DFT results

| crystal | symmetry | functional | atomic volume [Å3/atom] |
|---|---|---|---|
| Ti₃MoAl₂ | P4/mmm | TM | 16 |